Compound  Space group  measured  Theory  Result
InTm2  P63/mmc, #194  -  r2SCAN  D_calc 9.39 g/cm³; energy above the lowest-energy combination of other phases -7 meV atom⁻¹; density of states at the Fermi level 0.99 per eV per atom
Mn2Sn3Ti3  Cmcm, #63  -  r2SCAN  D_calc 6.92 g/cm³; energy of cohesion 4.00 eV per atom; density of states at the Fermi level 0.676 per eV per atom
FHOZn  P21, #4  -  r2SCAN  D_calc 4.22 g/cm³; energy above the lowest-energy combination of other phases 75 meV atom⁻¹; energy of cohesion 3.62 eV per atom
Cs3CuRb2Sb2  R-3m, #166  -  r2SCAN+rVV10  D_calc 4.46 g/cm³; energy above the lowest-energy combination of other phases -1 meV atom⁻¹; energy of cohesion 2.23 eV per atom
Ba2La2S5  C2/m, #12  -  PBE  D_calc 3.97 g/cm³; energy above the lowest-energy combination of other phases 37 meV atom⁻¹; energy of cohesion 5.21 eV per atom
AuNa3Te2  R-3c, #167  -  r2SCAN  D_calc 4.62 g/cm³; energy above the lowest-energy combination of other phases -29 meV atom⁻¹; energy of cohesion 2.76 eV per atom
plumboselite (O5Pb3Se)  -  density 8.007 g/cm³ (orthorhombic, single crystal, calculated from X-ray cell)  r2SCAN+rVV10  D_calc 8.02 g/cm³; energy of cohesion 4.12 eV per atom
Cs3F12Na2Ni2  Cm, #8  -  r2SCAN+U  D_calc 4.01 g/cm³; energy above the lowest-energy combination of other phases 45 meV atom⁻¹
As3Sr2Zn2  C2/m, #12  -  PBE  D_calc 5.14 g/cm³; energy above the lowest-energy combination of other phases -2 meV atom⁻¹; energy of cohesion 2.84 eV per atom; density of states at the Fermi level 0.01 per eV per atom
LiNi2O6Te  Pc, #7  -  r2SCAN  D_calc 5.69 g/cm³; energy above the lowest-energy combination of other phases 14 meV atom⁻¹; energy of cohesion 4.34 eV per atom
Lu2O5RbSc  P-6m2, #187  -  r2SCAN+rVV10  D_calc 7.16 g/cm³; energy above the lowest-energy combination of other phases 44 meV atom⁻¹; energy of cohesion 6.64 eV per atom
As2PaZr  P4/nmm, #129  -  r2SCAN  D_calc 8.76 g/cm³; energy above the lowest-energy combination of other phases 56 meV atom⁻¹; energy of cohesion 5.66 eV per atom; density of states at the Fermi level 1.01 per eV per atom